Calculated properties

DFT (PBEsol) run on Cu in Fm-3m, No. 225, constant hydrostatic P = 8 GPa, tension ∥ [100], other σij relaxed, σ and ε referenced to the state under P alone (remark: past the first instability in r2SCAN) finished: true tensile stress (at 25% tensile strain) = 31.4 GPa, true tensile stress (at 27.5% tensile strain) = 33.3 GPa, true tensile stress (at 30% tensile strain) = 34.8 GPa, true tensile stress (at 32.5% tensile strain) = 36.0 GPa, true tensile stress (at 35% tensile strain) = 36.8 GPa, true tensile stress (at 37.5% tensile strain) = 37.3 GPa
RPBE run on Si in Fd-3m, in tension along [111], other stresses relaxed finished: true tensile stress (at 15% tensile strain) = 17.9 GPa, true tensile stress (at 17.5% tensile strain) = 18.4 GPa, true tensile stress (at 20% tensile strain) = 18.3 GPa, true tensile stress (at 22.5% tensile strain) = 17.3 GPa
RPBE run on GaN in P63mc, wurtzite structure, under a constant hydrostatic pressure of 4 GPa, in tension along [2-1-10], other stresses relaxed, stress and strain counted from the hydrostatic state finished: true tensile stress (at 1% tensile strain) = 2.70 GPa, true tensile stress (at 2.5% tensile strain) = 6.52 GPa, true tensile stress (at 5% tensile strain) = 12.4 GPa, true tensile stress (at 7.5% tensile strain) = 17.5 GPa, true tensile stress (at 10% tensile strain) = 22.0 GPa, true tensile stress (at 12.5% tensile strain) = 25.8 GPa
RPBE run on Al in Fm-3m, No. 225, tensile axis ∥ [100], all other σij = 0 finished: true tensile stress (at 15% tensile strain) = 7.97 GPa, true tensile stress (at 17.5% tensile strain) = 8.82 GPa
RPBE run on AlN in P6_3mc, No. 186, ordered alloy with phosphorus at a site fraction x = 1/8 on the nitrogen sublattice, WZ structure, P3m1 Al8N7P cell, charge state q = 0, tension ∥ [0001], other σij = 0 finished: true tensile stress (at 11.2% tensile strain) = 25.1 GPa, true tensile stress (at 11.6% tensile strain) = 25.1 GPa
DFT (PBEsol) run on CoSi2 in Fm-3m, fluorite-type structure, in tension along [110], other stresses relaxed finished: true tensile stress (at 1% tensile strain) = 2.16 GPa, true tensile stress (at 2.5% tensile strain) = 5.62 GPa, true tensile stress (at 5% tensile strain) = 11.6 GPa, true tensile stress (at 7.5% tensile strain) = 17.1 GPa, true tensile stress (at 10% tensile strain) = 22.1 GPa, true tensile stress (at 12.5% tensile strain) = 26.0 GPa
DFT (PBEsol) run on TiN in Fm-3m, in tension along [111], other stresses relaxed (remark: past the first instability in r2SCAN) finished: true tensile stress (at 47.5% tensile strain) = 106.5 GPa
DFT (PBEsol) run on TaN in P-6m2, WC-type structure, under a constant hydrostatic tension of 2 GPa, in tension along [2-1-10], other stresses relaxed, stress and strain counted from the hydrostatic state finished: true tensile stress (at 15% tensile strain) = 55.5 GPa, true tensile stress (at 17.5% tensile strain) = 59.6 GPa, true tensile stress (at 20% tensile strain) = 62.3 GPa, true tensile stress (at 22.5% tensile strain) = 63.8 GPa, true tensile stress (at 25% tensile strain) = 64.0 GPa, true tensile stress (at 27.5% tensile strain) = 63.3 GPa
RPBE run on GaAs in F-43m, No. 216, tensile axis ∥ [210], all other σij = 0 finished: true tensile stress (at 1% tensile strain) = 0.86 GPa, true tensile stress (at 2.5% tensile strain) = 2.12 GPa, true tensile stress (at 5% tensile strain) = 4.10 GPa, true tensile stress (at 7.5% tensile strain) = 5.89 GPa, true tensile stress (at 10% tensile strain) = 7.45 GPa, true tensile stress (at 12.5% tensile strain) = 8.73 GPa